First-principles data

K2CaMgAs2 in P-4m2, tin substitutional on arsenic (Sn_{As}), site fraction 1/8
functional: r2SCAN
unit-cell parameter a: 4.828 angstrom
cell parameter along the c axis: 7.904 angstrom
mean distance between the dopant and its 4 nearest neighbours: 3.055 angstrom
volume change per atom: 2.926 %

hexagonal zinc indium sulfide in P-3m1, arsenic substitutional on sulfur (As_{S}) (site 1 of 4), site fraction 1/24
functional: r2SCAN+D3(BJ)
unit-cell parameter a: 3.886 angstrom
cell parameter along the c axis: 24.65 angstrom
mean distance between the dopant and its 3 nearest neighbours: 2.597 angstrom
volume change per atom: -0.292 %

ScRu2Bi, (110)-oriented film, roughly 9 angstroms thick
functional: PBEsol
unit-cell parameter a: 4.544 angstrom
b: 6.427 angstrom
average nearest-neighbor distance ⟨dNN⟩: 2.689 angstrom
separation of the outermost nuclei along the surface normal: 7.204 angstrom

La2Zn3GaGe4 in C222, strontium substitutional on lanthanum (Sr_{La}), site fraction 1/6
functional: PBEsol
unit-cell parameter a: 6.383 angstrom
b: 6.387 angstrom
cell parameter along the c axis: 9.702 angstrom
mean distance between the dopant and its 18 nearest neighbours: 3.403 angstrom
volume change per atom: 0.401 %

Sn2Ge3Si7 in Cm, gallium substitutional on germanium (Ga_{Ge}) (next to 2 Ge and 2 Si), site fraction 1/9
functional: r2SCAN
unit-cell parameter a: 13.32 angstrom
b: 4.004 angstrom
cell parameter along the c axis: 11.44 angstrom
mean distance between the dopant and its 4 nearest neighbours: 2.423 angstrom
volume change per atom: -0.042 %

Ba2GaSn6 in Fm-3m
functional: r2SCAN
unit-cell parameter a: 10.40 angstrom

CsPdTe in C2/m
functional: r2SCAN
unit-cell parameter a: 14.35 angstrom
b: 4.677 angstrom
cell parameter along the c axis: 6.881 angstrom
density ρ: 5.515 g/cm³
average nearest-neighbor distance ⟨dNN⟩: 2.900 angstrom
β angle of the conventional unit cell: 106.9 deg

PbTi3O7 in P21/m, Sb substituting for Ti (site 3 of 3), 1 in 12
functional: r2SCAN
unit-cell parameter a: 6.634 angstrom
b: 3.835 angstrom
cell parameter along the c axis: 10.77 angstrom
mean distance between the dopant and its 6 nearest neighbours: 1.992 angstrom
volume change per atom: 1.287 %